Calculated properties

* IrCoAl2 in P4/mmm: DFT-r2SCAN net spin moment 0.09 μ_B/atom
* Mg2Co11In7 in P2/m: DFT-PBE net spin moment 0.66 μ_B/atom
* Ca4MnFe8O17 in C2: PBE+U net spin moment 0.50 μ_B/atom
* Gd3Ag2As3 in P6_3/mmc: PBE+U net spin moment 2.67 μ_B/atom
* Li8VO6 in R-3, (0001) biaxial strain, ε∥ = +2%, ε⊥ = 0: SCAN net spin moment 0.07 μ_B/atom
* Mo3Fe3Ga2C2 in P-4m2: WC net spin moment 0.48 μ_B/atom
* MnCo2NiB4 in Pm: DFT-PBEsol net spin moment 0.11 μ_B/atom
* AlVN2H in P-6m2, biaxially strained by +2% in the (0001) plane: DFT-PBE net spin moment 0.16 μ_B/atom
* HgNiCl4, two-dimensional (2D) nanosheet: PBEsol+U net spin moment 0.33 μ_B/atom
* CoCuAl in F-43m: DFT (LDA) net spin moment 0.00 μ_B/atom
* Na2Mn2TeO6 in C2/m: DFT-r2SCAN net spin moment 0.00 μ_B/atom
* Fe3CoPtNi in P3m1, biaxially strained by -1.5% in the (0001) plane: DFT-PBEsol net spin moment 1.58 μ_B/atom
* Co3Pd2Ni3 in Pm, (001) biaxial strain, ε∥ = +2%, ε⊥ = 0: DFT-PBE net spin moment 1.03 μ_B/atom
* Tl2FeGaF7 in Imma: DFT-r2SCAN net spin moment 0.36 μ_B/atom
* CrRu4NbN6 in P-3m1: DFT-PBEsol net spin moment 0.10 μ_B/atom
* WVS2Se2 in P-6m2, +2% uniaxial deformation along [1-100], cell otherwise fixed: PBE+D3(BJ) net spin moment 0.12 μ_B/atom
* Pb2HfRuO6 in I4/m: DFT-r2SCAN net spin moment 0.20 μ_B/atom
* CoS2 in Pa-3, under an applied pressure of 3 GPa: DFT-PBE net spin moment 0.26 μ_B/atom; vs lab value: CoS2 (pyrite, Pa-3) at ambient pressure: saturation moment per atom 0.28 μB
* Mn2OS in P2_1/m: DFT-PBE net spin moment 0.00 μ_B/atom
* ScCrH2 in Pmmm, -1% strain applied along the [001] axis: DFT-r2SCAN net spin moment 0.59 μ_B/atom
* CrP2O7 in P2_1: PBE+U net spin moment 0.20 μ_B/atom
* ScLaBiFeO6 in R3, biaxially strained by +1.6% in the (0001) plane: mBJ net spin moment 0.50 μ_B/atom
* Cs2VO3 in Cmcm: PBE+U net spin moment 0.17 μ_B/atom
* Na4FeO3 in Cc, FM spin arrangement: WC net spin moment 0.50 μ_B/atom